First-principles data

[HSE06] NiCuSn6(11-20) slab [R-3], film thickness 9.3 Å: calculated E_gap = 0.00 eV
[PET-OMAD-S (machine-learned potential)] La4AuAg2Ga [R-3m] (remark: without LO-TO splitting): highest-frequency Γ mode without LO–TO splitting = 115 cm^-1
[MACE-MPA-0 (machine-learned potential)] B4CO4 [I-4]: incompressibility = 224 GPa
[r2SCAN+SOC] HfTi5C3 [C2/m], Mo_Hf center, 1 out of 4 (remark: doubtful: it includes the strain energy of another functional's geometry): energy of substitution = 0.19 eV
[LDA] LiZnCl3 [Cmc21], 2D slab, thickness of 2 layers: cleavage energy E_cl = 0.19 J/m²
[PET-OMAD-S (machine-learned potential)] PbSn3Te3Se [Amm2]: highest zone-center phonon frequency of the computed cell = 128.9 cm^-1
[r2SCAN] Al4CO4 [Cmc21], (110) surface, 9.6 Å film: calculated E_gap = 0.31 eV
[r2SCAN] Cs2PdI2Cl4 [I4/mmm], K_Cs center, 1 out of 8: energy of substitution = 0.47 eV
[MGGAC] SnZrBr6 [C2/m], 2D slab, number of layers: 1: average electron effective mass = 0.76 mₑ
[HISS] TaMn [Pm-3m], (110) surface, 12.8 Å film: calculated E_gap = 0.00 eV
[HSE06] L12 AgCu3(111) slab [Pm-3m], film thickness 4.3 Å: calculated E_gap = 0.00 eV
[PBEsol] Zr2Ti3RuN6(010) slab [C2/m], film thickness 13.8 Å: electronic density of states near the Fermi level (within about 0.2 eV) = 0.674 states/eV per atom
[PBEsol] TaPd3 [P21/m]: electronic density of states near the Fermi level (within about 0.4 eV) = 0.433 states/eV per atom
[r2SCAN] ZrTe, Se_Te center in a sheet, 1 out of 18: cell parameter a = 3.775 Å, geometric thickness (center to center of the outermost atoms) = 4.375 Å, mean dopant–neighbour distance over the 5 closest atoms = 2.777 Å, areal strain based on area per atom = -0.545 %
[r2SCAN] hcp Co [P63/mmc], Sb_Co center, 1 out of 36: energy of substitution = 0.99 eV
[HISS+SOC] Nb2WSi2(101) slab [P4/mbm], film thickness 9.3 Å: electronic density of states near the Fermi level (within about 0.2 eV) = 0.416 states/eV per atom
[HSE06] Hf2Ni3 [Cmce]: electronic density of states near the Fermi level (within about 0.4 eV) = 0.666 states/eV per atom
[r2SCAN] Ag4CuZn5 [P4/mmm]: cell parameter a = 2.988 Å, lattice parameter c = 16.68 Å, mass density = 9.165 g cm⁻³, average nearest-neighbour interatomic distance = 2.673 Å, shortest nearest-neighbor distance = 2.537 Å
[r2SCAN+rVV10] Bi2O2ClBr [P4mm]: hole eff. mass (directional harmonic avg.) = 1.324 mₑ
[r2SCAN+D3(BJ)-ATM] MgCd6ZnSe8 [I-4m2], V_Cd^{×} center, 32-site supercell, all Δμ = 0 relative to the elemental phases (remark: doubtful): formation energy E_f = 3.82 eV
[PBEsol+DMFT] CuSiO3 [Pmma], P_Cu center, 1 out of 6 (remark: not the ground state): largest lasting magnetic moment of any d shell in the paramagnetic regime = 0.884 Bohr magnetons, instantaneous d-shell moment (maximum over sites) = 0.954 Bohr magnetons
[PET-OMat-S (machine-learned potential)] L12 Fe3Ni(111) slab, film thickness 4.0 Å: surface energy = 2.20 J/m²
[r2SCAN] Au8CuIn2 [Immm], neutral Cu interstitial, 33-atom cell: electronic density of states near the Fermi level (within about 0.4 eV) = 0.303 states/eV per atom
[HSEsol] WTiC2 [Pmm2]: electronic density of states near the Fermi level (within about 0.4 eV) = 0.522 states/eV per atom